Within LAK + Boltzmann transport, fcc Ir(100) with one adsorbed Cl atom per cell (118 Å² surface cell) (remark: the same calculation in r2SCAN missed its lab check) is found to have a 1 - p (0 for a specular surface) of 0.411, a surface-scattering contribution to the resistivity–thickness product per surface, thick-film limit of 3.09 μΩ cm nm, a σd (diffuse scattering, per defect) of 17.2 Å² and a Δ(ρd) at 1 defect/nm², relative to the clean surface of 1.29 μΩ cm nm.
surface-bound SiBrCl on silicon-terminated Mo₃Si(110) was studied in rev-vdW-DF2, where its net atoms-in-molecules (AIM) charge of the adsorbate equals -0.27 e, its change in work function due to adsorption of one adsorbate per 1.35 nm² equals 0.20 eV and its harmonic ν_max of the adsorbate equals 528 cm⁻¹.
V_Y–Hᵢ in C-type yttrium oxide (charge state -2, at the Y site coordinated by 6 O at 2.25–2.33 Å) was studied in r2SCAN (remark: such values missed their lab check, which had only other elements), where its initial-state Y 3d core-level shift ΔEB with respect to the perfect crystal for the atom at 3.2 Å from the defect centre equals -0.45 eV, its Y 3d ΔBE (initial state, defective minus perfect crystal, 2-atom average at 3.5 Å from the defect center) equals -0.27 eV, its initial-state Y 3d core-level binding-energy shift relative to the perfect crystal (single atom 3.7 Å from the defect center, lower value of the 2 inequivalent sites at that distance) equals -0.83 eV, its initial-state Y 3d core-level binding energy shift relative to the pristine crystal for an atom 3.7 Å from the defect center (higher value of 2 inequivalent site types at that distance) equals -0.69 eV, its initial-state Y 3d core-level shift ΔEB with respect to the perfect crystal for the atom at 3.8 Å from the defect centre equals -0.72 eV and its initial-state Y 3d core-level binding-energy shift relative to the perfect crystal (single atom 4.0 Å from the defect center, lower value of the 2 inequivalent sites at that distance) equals -0.89 eV.
Within ωB97M-V//ωB97X-D3(BJ), the gas-phase dissociation Ta(OEt)3 → Ta(OEt)2 + OEt (remark: not checked against measurements; a ground state's spin is unsure; a structure keeps a stray imaginary mode) is found to have a bond dissociation energy D_0 of 4.71 eV.
Within r2SCAN on HSE06 geometries, interstitial N in HfZrO4 (space group Pc) (polar orthorhombic phase, Hf and Zr in alternate (001) planes, charge +2, spin 1/2, about C1 symmetry, nucleus: Hf with 7 O at 2.07 to 2.30 Å, 3.09 Å from the atom with the most spin) (remark: the isotropic part lacks core polarization) is found to have a ¹⁷⁷Hf isotropic hyperfine parameter a_iso of 25.4 MHz and a ¹⁷⁷Hf dipolar HFC A_dip (A∥ = A_iso + 2A_dip) of 3.31 MHz.
an extra Ru atom in amorphous MgSiO3 (charge 0, mean over cells) was studied in r2SCAN+rVV10 on r2SCAN geometries (remark: not checked against measurements; a learned potential made the glass; a lower path may be missing), where its barrier to diffuse 10 Å from its lowest-energy site equals 1.81 eV.
Within RPBE//rev-vdW-DF2, IrH(PF3)4 adsorbed on Si-terminated IrSi(011) (axes b < a < c) precovered with 5.1 Cl per nm² (supercell area of 1.57 nm²) (remark: the same calculation in rev-vdW-DF2 missed its lab check on clean surfaces) is found to have an adsorption energy (negative values indicate binding) of 0.35 eV.
Within transition-state theory on optB88-vdW//r2SCAN+rVV10, the reaction O-H* + HfCp(NMe2)3 → O-Hf(C5H5)(NMe2)2* + HNMe2 (HfCp(NMe2)3 = (cyclopentadienyl)tris(dimethylamido)hafnium) at a full inhibitor layer of benzotriazole (bound by benzotriazole + OH* → C6H4N3* + H2O; 2.1 per nm²), less one molecule per cell, on a-SiO₂ (4.1 OH/nm²) (1.45 nm² supercell, gas pressure 10 Pa) (remark: not checked against measurements; from a constrained structure, not a true saddle; one patch of a glass that a learned potential made; the reference layer relaxed to a lower form; the slab has a lower form; with estimated vibrations) is found to have a log₁₀ of the net reaction rate per surface site (s⁻¹) at 150 °C, side reactions ignored of 4.1, a log₁₀ of the net reaction rate per surface site (s⁻¹) at 250 °C, side reactions ignored of 4.0 and a log₁₀ of the net reaction rate per surface site (s⁻¹) at 350 °C, side reactions ignored of 3.5.
Within HSE06 (relaxed in HSE06), a-In-Ga-Zn-O (In:Ga:Zn = 5:1:6) containing an O_i defect (at a site where it rests at charge 0 as a peroxide ion, with O bonded to In at 2.24 Å, In at 2.31 Å, Zn at 2.42 Å, and O bonded to In at 2.20 Å, In at 2.31 Å, In at 2.35 Å) (remark: a learned potential made the glass; not checked against measurements, and a related check on crystals missed; one site in one model) is found to have a U_eff of -0.93 eV.
Within ωB97M(2)//PBE0-D3(BJ), the gas-phase reaction HfCl3(NHiPr) → HfCl3(NH2) + propene (remark: not checked against measurements) is found to have a HTS − H_reactants at 298 K, single step of 293.2 kJ/mol.
Within r2SCAN, missing oxygen atom in amorphous In-Ga-Zn oxide with In, Ga and Zn in the atomic ratio 1:4:1 (averaged over O sites coordinated by 4 Ga) (remark: a learned potential made the glass; not checked against measurements) is found to have an energy offset from the mean O site, q = +2 of -0.51 eV.
Within r2SCAN+rVV10, the etch step (*Si)3Si• + CCl4(g) → (*Si)3SiCl + CCl3(g) (the dangling bond taking Cl from CCl4) on Si(111):F with one F per top Si (1.15 nm² supercell) (remark: this method missed its lab check on barriers; no saddle was found; semilocal DFT tends to lower or remove radicals' barriers; the barrier from the intact adsorbed state is unknown) is found to have a forward activation energy, relative to the initial state (IS) of 0.00 eV and an overall energy barrier, desorption included (largest energy rise from any state to any later state) of 0.27 eV.